Simulation summary

DFT (PBEsol) predicts that GdScFe4 [F-43m] (remark: not the ground state) has a lattice parameter a of 6.987 Å.
DFT (PBEsol) predicts that RuNiAl2 [Fm-3m] has a lattice parameter a of 5.840 Å.